{"formula": "yttrium lutetium vanadium oxide YLuV2O8", "sg": "I-4m2, tetragonal", "xc": "GGA-PBEsol", "remark": "without LO-TO splitting", "highest zone-center phonon frequency [cm⁻¹]": 906}
{"formula": "Ca2Zn3Si", "sg": "R-3m", "xc": "r²SCAN", "volume [Å³ per atom]": 19.0}